Crystal & System & Method & Remark & Result \\
\hline
amorphous SiO2 surface bearing 4.1 OH groups per nm² & reaction O-H* + RuCpEt(CO)2 → O-Ru(C5H5)(CO)2* + C2H6 (RuCpEt(CO)2 = dicarbonyl(cyclopentadienyl)(ethyl)ruthenium), 1.45 nm² supercell & ωB97M-V//r2SCAN+rVV10 & r2SCAN+rVV10 missed its lab check on barriers; an approximate top, which may be no true saddle; one patch of a glass that a learned potential made; the slab has a lower form & ETS − EIS, with the adsorbed state as initial state (IS) 1.09 eV; energy of the transition state with respect to the separated reactants 0.06 eV \\
H-covered Si(001)-2×1, strained by +1.5% in its plane & reaction GeH4(g) + H* → GeH3* + H2(g) (exchange with a surface group; the molecule's Ge atom gives one of its own H atoms to the leaving group, and takes the surface's) at a surface Si atom, 2.44 nm² cell & HSE06-D3(BJ)//r2SCAN+rVV10 & not checked against measurements; a lower path may exist & surface reaction barrier from the adsorbed reactant, E_act 2.23 eV; ETS − E(separated reactants) 1.92 eV; reverse barrier height with respect to the products in their adsorbed state 2.38 eV; energetic span δE, max(Ej − Ei) with state j after state i, desorption included 2.23 eV \\